First-principles data

Calculations on PbSe2Sn3Te2 (space group Cmmm) with LDA (remark: doubtful: it includes the strain energy of another functional's geometry) yield an energy of mixing from PbSn3Te4 and PbSn3Se4 in the Cmmm structure of 41.69 meV/atom.